DFT results

DFT-r2SCAN predicts that YMoN3 [Ama2] (at 600 K) has a median group velocity v_g of the heat carriers in the most thermally resistive direction of 2.5 km/s and a median lifetime of the phonons responsible for heat conduction along the hardest heat-flow direction of 4.5 ps.

DFT-r2SCAN gives AgGa₅S₈ [P-42m] (T = 600 K) a median group velocity v_g of the heat carriers in the most thermally resistive direction of 1.9 km/s and a median lifetime of the phonons responsible for heat conduction along the hardest heat-flow direction of 29 ps.